Computed values

Within a learned potential, Reuss's bound at 300 K, on a structure that the potential relaxed and DFT didn't, Cu3ZnP2 [Pn-3m] is found to have a Reuss bulk modulus at 300 K from a machine-learning interatomic potential of 109 GPa.